First-principles data

We ran r²SCAN+D3(BJ) on Ta2HfSnSe8 (space group C2/m) and found that its average distance d_avg from Sn to the 6 nearest atoms is 2.742 Å and its average distance d_avg from Hf to the 6 nearest atoms is 2.672 Å.

We ran v2-sregTM on L12 Pt3Ag (+1.6% strain along the [001] axis, no transverse cell relaxation) and found that its calculated bandgap energy is 0.0 eV.

We ran DFT-HSE06 on Mn2CoAl (space group F-43m, no. 216) ((110) biaxial strain, ε = -1.5%) (remark: doubtful: the run may have ended in a false, metastable or unconverged electronic or spin state) and found that its mean atomic volume is 13 Å3/atom.

We ran DFT-PBEsol on ordered Ga0.5Al0.5P (space group P-4m2, no. 115) ((110) biaxial strain, ε = -2.4%) (remark: without LO-TO splitting) and found that its highest phonon wavenumber at q = 0 (without LO–TO splitting) is 459 cm-1.